We ran rev-vdW-DF2 on chd adsorbed on Ir(111) (chd: 1,3-cyclohexadiene) (remark: this method missed its lab check) and found that its adsorbate binding energy (negative = attractive) is -2.53 eV and its ΔE$_{form}$ (ref. CH$_{4}$(g) and H$_{2}$(g)) is 4.02 eV. When MoF$_{6}$ on unpassivated Cu$_{2}$O(111) (molecular adsorbate, areal density 0.81 nm⁻²) is calculated with RPBE-D3//r2SCAN+rVV10 (remark: not checked against measurements; partly dissociated, with a bond stretched by over 18%; the gap nearly closes, so it's sensitive to the cell and method; distant slab atoms move, so it may depend on the cell's size; the surface is metastable, as it has a lower form), the electronic adsorption energy ΔE$_{ads}$, exothermic negative is -1.60 eV. When Ru(C6H6)(chd) adsorbed on Ru(0001) precovered with 7.5 NH per nm² (1.59 nm² cell, chd: 1,3-cyclohexadiene) is calculated with optB88-vdW//rev-vdW-DF2 (remark: the same calculation in rev-vdW-DF2 missed its lab check on clean surfaces), the adsorbate binding energy (negative = attractive) is -1.04 eV. When H$_{2}$O/Ge(100)-(2×1)-H (one H bonded to each dimer atom) (molecular adsorbate, areal density 0.78 nm⁻²) is calculated with RPA+rSE@PBEsol//r2SCAN+rVV10 (remark: not checked against measurements), the electronic adsorption energy ΔE$_{ads}$, exothermic negative is -0.26 eV. We ran ωB97M-V//r2SCAN+rVV10 on AlCl3/α-Al2O3(1-102) (clean surface) (non-dissociative adsorption, θ = 0.82 nm⁻²) (remark: not checked against measurements; counts from the monomer, though the vapour can be largely dimers) and found that its electronic adsorption energy ΔE$_{ads}$, exothermic negative is -3.72 eV. We ran r2SCAN+rVV10 on SiCl$_{4}$ on AlN(0001), top Al atoms three-quarters NH$_{2}$-terminated and one-quarter NH$_{3}$-terminated (molecular adsorbate, areal density 1.00 nm⁻²) (remark: not checked against measurements; the slab has an unscreened polarization field; at best metastable, as a reacted form is lower in r2SCAN+rVV10) and found that its electronic adsorption energy ΔE$_{ads}$, exothermic negative is -0.40 eV. When 2,2,6,6-tetramethyl-3,5-heptanedione (enol) adsorbed on amorphous HfO2 with 6.7 OH per nm² (coverage 0.42 per nm², intact) is calculated with HSE06-D3//r2SCAN+rVV10 (remark: not checked against measurements; one small patch, and a learned potential made the glass), the electronic adsorption energy ΔE$_{ads}$, exothermic negative is -1.77 eV. We ran RPA@PBEsol//r2SCAN+rVV10 on HfCl4 adsorbed on bare rutile TiO2(110) (coverage 0.87 per nm², intact) (remark: not checked against measurements; depends on the slab's thickness; at best metastable, as a reacted form is lower in r2SCAN+rVV10) and found that its electronic adsorption energy ΔE$_{ads}$, exothermic negative is -1.95 eV. We ran RPBE-D3//r2SCAN+rVV10 on CH$_{4}$ on clean Si(100)-p(2×2) with buckled dimers (molecular adsorbate, areal density 0.85 nm⁻²) (remark: the same calculation in r2SCAN+rVV10 missed its lab check) and found that its electronic adsorption energy ΔE$_{ads}$, exothermic negative is -0.17 eV. We ran HSE06-D3//r2SCAN+rVV10 on SnCl$_{4}$ adsorbate on the (101) surface of α-cristobalite SiO$_{2}$ with a single silanol coverage of 4.9 per nm² (molecular adsorbate, areal density 0.61 nm⁻²) (remark: the same calculation in r2SCAN+rVV10 missed its lab check) and found that its electronic adsorption energy ΔE$_{ads}$, exothermic negative is -0.69 eV. We ran rev-vdW-DF2 on atomic F adsorbed on TiN(111), with a full layer of O in the places of the next N, and H on one O in three (adsorbate surface density 1.08 × 10¹⁸ m⁻²) (remark: not checked against measurements; an idealized termination; a bond of the surface opens) and found that its electronic adsorption energy ΔE$_{ads}$, exothermic negative is -4.41 eV and its E(adsorbate/surface) − E(surface) − ½E(F$_{2}$) is -3.23 eV. We ran r2SCAN+rVV10//rev-vdW-DF2 on WBr5 adsorbed on the Si-terminated (112) surface of tetragonal WSi2 (remark: the same calculation in rev-vdW-DF2 missed its lab check) and found that its adsorbate binding energy (negative = attractive) is -3.75 eV and its formation energy referenced to solid W and gas-phase HBr and H$_{2}$ is -4.75 eV. We ran ωB97M-V//r2SCAN+rVV10 on MeSH adsorbed on amorphous Si3N4 with 4.3 NH2 and 4.3 NH per nm² (molecular adsorbate, areal density 0.86 nm⁻²) (remark: not checked against measurements; one small patch, and a learned potential made the glass; the surface is metastable, as it has a lower form) and found that its electronic adsorption energy ΔE$_{ads}$, exothermic negative is -0.58 eV. We ran rev-vdW-DF2 on CH$_{2}$CHOH(ads) on Rh(111) (remark: this method missed its lab check) and found that its adsorbate binding energy (negative = attractive) is -1.33 eV and its E$_{f}$ [CH$_{4}$(g)/H$_{2}$O(g)/H$_{2}$(g) reference] is 1.62 eV. We ran r2SCAN+rVV10//rev-vdW-DF2 on AlCl3 adsorbed on Mo(321) (remark: the same calculation in rev-vdW-DF2 missed its lab check; some starts fell apart, so it may be short-lived) and found that its adsorbate binding energy (negative = attractive) is -3.89 eV and its formation energy referenced to solid Al and gas-phase HCl and H$_{2}$ is -7.01 eV. When SiCl$_{4}$ on C-type (bixbyite) In$_{2}$O$_{3}$(111) after fluorination to 3.4 bridging F per square nanometre (molecular adsorbate, areal density 0.56 nm⁻²) is calculated with HSE06-D3//r2SCAN+rVV10 (remark: not checked against measurements; at best metastable, as a reacted form is lower in r2SCAN+rVV10; a bond of the surface opens), the electronic adsorption energy ΔE$_{ads}$, exothermic negative is -1.17 eV.